Computed values

Formula  Space group  System  Method  Remark  Electron affinity [eV]  expt.
Cd2ZnSSe2  I-4m2  (100) surface, 10.5 Å film  r2SCAN+D3(BJ)  -  4.08  -
zinc-blende ZnO(110) slab  -  9.7 Å film  DFT-PBEsol  -  4.91  ZnO (P63mc): electron affinity 4.5 eV
AsSbSTe2  -  neutral S vacancy in a sheet, under +1.5% of biaxial strain in its plane, 35-atom cell  DFT-PBEsol  doubtful  4.95  -
MgHg₂Te₃(100) slab  I4̄m2  4.6 Å film  HSE06@PBE  -  3.53  -
InGaAlAs₃(112̄0) slab  P3m1  8.1 Å film  DFT-PBEsol  -  4.08  -
Ga2SeS  -  sheet  RPBE  doubtful  3.90  -
Cd4SeTe3  Cm  (010) surface, 11.5 Å film  DFT-PBEsol  -  4.17  -
MgZn₂O₃(112̄0) slab  P3m1  9.7 Å film  PBE+D3(BJ)  -  4.05  -
Bi₂Sb₄Te₉  -  two-dimensional crystal  DFT-PBEsol  -  4.37  -
Ga₂AlAs₃(010) slab  Imm2  18.1 Å film  DFT (LDA)  -  4.31  -
layered hexagonal aluminum nitride(0001) slab  -  12.6 Å film  DFT-PBEsol  -  1.92  AlN (wurtzite, P63mc): electron affinity 1.9 eV (298 K)
Janus PtSSe  -  two-dimensional crystal, 2 layers  DFT (LDA)  doubtful  5.58  -